{"formula": "AlN(10-10) with Al-NH2 and N-H surface groups, one on each top Al and N atom", "case": "reaction N-H* + MoO2Cl2 → N-MoO2Cl* + HCl (first ligand exchange), periodic surface cell, 0.93 nm²", "xc": "transition-state theory on rev-vdW-DF2//r2SCAN+rVV10", "remark": "r2SCAN+rVV10 missed its lab check on barriers; a lower path may exist; the products lie above the transition state", "common logarithm of the rate constant in s⁻¹ for the adsorbed reactant to cross the barrier at 100 °C": 7.1, "common logarithm of the rate constant in s⁻¹ for the adsorbed reactant to cross the barrier at 200 °C": 8.3, "common logarithm of the rate constant in s⁻¹ for the adsorbed reactant to cross the barrier at 300 °C": 9.2, "common logarithm of the rate constant in s⁻¹ for the adsorbed reactant to cross the barrier at 400 °C": 9.8}